Computed values

At the r2SCAN meta-GGA level, monoclinic rubidium cyanamide (Rb2CN2) in #12 shows a volume of 21 Å³/atom.

At the r2SCAN meta-GGA level, hexagonal LaVSn3 in #194 shows a volume of 25 Å³/atom.